WTi2Se6 (P-31m) by DFT-r2SCAN → density of states within about 0.2 eV of the Fermi energy 0.204 states/eV per atom, DOS spin polarization near E_F 81.99 %, largest local spin magnetic moment μ_spin 1.301 Bohr magnetons
Al1 Fe2 Rh2 Ti2 Zn1 (P-4m2) by AM05 → density of states within about 0.2 eV of the Fermi energy 0.872 states/eV per atom, DOS spin polarization near E_F -35.40 %, largest local spin magnetic moment μ_spin 0.262 Bohr magnetons
Sn2ZnN (P63/mmc), on the lattice of Ti2ZnN by MS0 → density of states within about 0.2 eV of the Fermi energy 0.309 states/eV per atom
Y2TiAu6 (P6/mmm) by HISS (remark: doubtful) → density of states within about 0.2 eV of the Fermi energy 0.517 states/eV per atom
Ca1 Ni2 Sb2 (I4/mmm), using the SrNi2Sb2 cell parameters by DFT (LDA) → density of states within about 0.2 eV of the Fermi energy 0.491 states/eV per atom
Cr2NbWN4 (P3m1), +0.8% biaxial strain in the (0001) plane by MN15-L → density of states within about 0.2 eV of the Fermi energy 0.363 states/eV per atom
As2 Ga4 N1 P1 (P3m1) by DFT-PBEsol → density of states within about 0.2 eV of the Fermi energy 0.078 states/eV per atom
Hf1 Nb1 Te6 V1 (P3m1) by r2SCAN+rVV10 → density of states within about 0.2 eV of the Fermi energy 0.557 states/eV per atom, DOS spin polarization near E_F 40.84 %, largest local spin magnetic moment μ_spin 1.715 Bohr magnetons
CdSiN2 (R-3m), on the lattice of CdCN2 by DFT-r2SCAN → density of states within about 0.2 eV of the Fermi energy 0.144 states/eV per atom, elastic stiffness constant C11 195.8 GPa, elastic stiffness constant C12 130.7 GPa, elastic stiffness constant C13 205.5 GPa, elastic stiffness constant C33 316.3 GPa, elastic stiffness constant C44 -67.43 GPa
Cu1 Ge2 Mn1 Sr1 (I-4m2) by HSEsol → density of states within about 0.2 eV of the Fermi energy 0.205 states/eV per atom, DOS spin polarization near E_F 34.03 %, largest local spin magnetic moment μ_spin 4.171 Bohr magnetons
Cu6InSn (P-6m2), -0.75% biaxial strain in the (0001) plane by DFT-PBEsol → density of states within about 0.2 eV of the Fermi energy 0.302 states/eV per atom, strain energy 1.146 meV/atom, mean in-plane stress (negative in compression) -1.472 GPa
Nb1 Se6 Sn2 (C2/m), at 1 GPa by LAK → density of states within about 0.2 eV of the Fermi energy 0.191 states/eV per atom
In1 Pd3 Sn2 (P6/mmm) by DFT-HSE06 → density of states within about 0.2 eV of the Fermi energy 0.186 states/eV per atom
ScRuAl5 (P4/mmm) by PBEsol+SOC → density of states within about 0.2 eV of the Fermi energy 0.375 states/eV per atom
B2 W1 (R-3m) by optB86b-vdW → density of states within about 0.2 eV of the Fermi energy 0.138 states/eV per atom
HfSTe (R-3m) by SCAN+rVV10 → density of states within about 0.2 eV of the Fermi energy 0.149 states/eV per atom
TiCo5 (F-43m), +2.25% biaxial strain in the (001) plane by DFT-PBEsol (remark: doubtful) → density of states within about 0.2 eV of the Fermi energy 1.230 states/eV per atom, DOS spin polarization near E_F -68.31 %, largest local spin magnetic moment μ_spin 1.673 Bohr magnetons, E_MAE (easy axis > 0) -0.047 meV/atom, K_u -0.652 MJ/m³, atomic orbital magnetic moment (most magnetic element) 0.066 Bohr magnetons
Al1 Au1 B4 (P6/mmm), at 9 GPa by DFT-PBEsol → density of states within about 0.2 eV of the Fermi energy 0.126 states/eV per atom
Ni1 Pt3 Te4 (Fmmm) by TM → density of states within about 0.2 eV of the Fermi energy 0.166 states/eV per atom
Co3AgAl4 (P4/mmm), at 1.5 GPa by DFT (LDA) → density of states within about 0.2 eV of the Fermi energy 0.496 states/eV per atom
Al3 Se2 Te2 (C2/m), (100) in-plane biaxial strain of +1.5% by PBEsol+D4 → density of states within about 0.2 eV of the Fermi energy 0.219 states/eV per atom, strain energy 3.500 meV/atom, mean in-plane stress (negative in compression) 1.610 GPa
Ag1 Al1 Cu1 Pt1 (F-43m) by DFT-PBEsol → density of states within about 0.2 eV of the Fermi energy 0.321 states/eV per atom, mean Fermi speed 10.62 10⁵ m/s
PtIr3Ge2 (P-6m2) by DFT-PBEsol → density of states within about 0.2 eV of the Fermi energy 0.396 states/eV per atom
CdIr2Ga2 (P4/mbm) by optB88-vdW → density of states within about 0.2 eV of the Fermi energy 0.266 states/eV per atom
Al2 Ir1 (Fm-3m), under uniaxial strain of -1% in the [111] direction by r2SCAN-L → density of states within about 0.2 eV of the Fermi energy 0.422 states/eV per atom, mean Fermi speed 8.441 10⁵ m/s, strain energy 0.743 meV/atom, uniaxial normal stress (compression negative) -1.449 GPa
MgYCu2 (P63/mmc), at 10 GPa by DFT-PBEsol → density of states within about 0.2 eV of the Fermi energy 0.713 states/eV per atom
Mg4 Pd3 Zn1 (R-3m) by DFT-HSE06 → density of states within about 0.2 eV of the Fermi energy 0.287 states/eV per atom
Cd1 In1 Pd1 Pt1 (Pmmm) by DFT-r2SCAN → density of states within about 0.2 eV of the Fermi energy 0.370 states/eV per atom
Rh1 Ru1 Zr6 (I4/mmm), (001) in-plane biaxial strain of -3.6% by DFT (LDA) → density of states within about 0.2 eV of the Fermi energy 1.050 states/eV per atom
Pd3 Se5 W1 (R3) by DFT-r2SCAN → density of states within about 0.2 eV of the Fermi energy 0.480 states/eV per atom
Pt5 Ru1 (C2/m), at 16 GPa by DFT-PBEsol → density of states within about 0.2 eV of the Fermi energy 1.339 states/eV per atom, Hill-averaged shear modulus G_H 131.6 GPa, Young's modulus (Voigt–Reuss–Hill average) 353.8 GPa, Hill-averaged Poisson ratio 0.345, polycrystalline P-wave velocity 5.118 km s⁻¹, v_t (polycrystal) 2.491 km s⁻¹
NbO2, sheet by DFT (LDA) → density of states within about 0.2 eV of the Fermi energy 0.898 states/eV per atom